DFT results

DFT-PBE run on monoclinic GeBiSbTe₄ (P2) finished: E_form = -0.06 eV per atom
WC run on monoclinic Sr₂ZrRuO₆ (C2/m), uniaxial strain ε = -0.8% along [001] finished: calculated band-gap energy = 0.00 eV
DFT-PBEsol run on orthorhombic TaNbP₂ (Imm2) finished: atomic volume = 15.5 Å3/atom
DFT-r2SCAN run on hexagonal CrSb (P6₃/mmc), starting from the wurtzite structure (remark: doubtful: it includes the strain energy of another functional's geometry) finished: E_form = 0.17 eV per atom